Simulation summary

We ran r2SCAN on FrLaS2 (P6_3/mmc, No. 194) (on the lattice of FrLuS2) and found that its lowest optical phonon frequency at Γ (imaginary shown as negative) is 44.36 cm-1, its orientationally averaged electronic relative permittivity εr,∞ is 5.106, its zero-frequency electronic refractive index (directional average) is 2.260 and its optical birefringence (extraordinary minus ordinary) is -0.067. We ran r2SCAN+D3(BJ)-ATM on Ca2In4SO7 (R3m, No. 160) and found that its lowest optical phonon frequency at Γ (imaginary shown as negative) is 83.34 cm-1, its orientationally averaged electronic relative permittivity εr,∞ is 4.112 and its zero-frequency electronic refractive index (directional average) is 2.028. We ran HSE06 on Ag2Ga2S3Te (C2, No. 5) and found that its lowest optical phonon frequency at Γ (imaginary shown as negative) is 33.72 cm-1. When Ga5Al3P8 (P3m1, No. 156) is calculated with r2SCAN, the lowest optical phonon frequency at Γ (imaginary shown as negative) is 40.55 cm-1, the orientation-averaged phonon thermal conductivity at 300 K is 53.72 W m-1 K-1, the κL perpendicular to c at 300 K is 62.53 W m-1 K-1, the c-axis lattice thermal conductivity at 300 K is 36.09 W m-1 K-1 and the orientation-averaged phonon thermal conductivity at 300 K for isotopically pure material is 55.53 W m-1 K-1. When BeHgMg2Te4 (R3m, No. 160) is calculated with PBEsol, the lowest optical phonon frequency at Γ (imaginary shown as negative) is 20.32 cm-1. When ScBiS2 (C2/c) (-2.4% uniaxial strain along [010], other dimensions held) is calculated with MACE-MPA-0 (machine-learned potential), the lowest optical phonon frequency at Γ (imaginary shown as negative) is 36.93 cm-1. When BaRh2As (R-3m, No. 166) is calculated with SG4, the lowest optical phonon frequency at Γ (imaginary shown as negative) is 58.02 cm-1. We ran r2SCAN on Ge7S5Se2 (R-3m, No. 166) and found that its lowest optical phonon frequency at Γ (imaginary shown as negative) is -143.3 cm-1. When AgSbSe (Pnma, No. 62) is calculated with PBEsol, the lowest optical phonon frequency at Γ (imaginary shown as negative) is 16.60 cm-1. We ran r2SCAN on In4GaAsSb4 (Imm2, No. 44) (at 3 GPa) and found that its lowest optical phonon frequency at Γ (imaginary shown as negative) is 30.11 cm-1. We ran HSE06 on PtNi3O6 (R3) and found that its lowest optical phonon frequency at Γ (imaginary shown as negative) is 186.7 cm-1. When HfNi5 (Cmmm) (on the lattice of HfPd5) is calculated with HSE06 (remark: doubtful), the lowest optical phonon frequency at Γ (imaginary shown as negative) is -394.7 cm-1. We ran PET-OMat-S (machine-learned potential) on Ni2In (Fd-3m) (on the lattice of Cu2In) and found that its lowest optical phonon frequency at Γ (imaginary shown as negative) is 58.49 cm-1. When Mg2ZnPb3Se3Te3 (P31m, No. 157) is calculated with r2SCAN, the lowest optical phonon frequency at Γ (imaginary shown as negative) is 38.28 cm-1. We ran PET-MAD-S 1.6 (machine-learned potential) on Hf2N2Te (Immm, No. 71) and found that its lowest optical phonon frequency at Γ (imaginary shown as negative) is 42.53 cm-1. When In5AlP6 (R3, No. 146) is calculated with SevenNet-0 (machine-learned potential), the lowest optical phonon frequency at Γ (imaginary shown as negative) is 66.15 cm-1.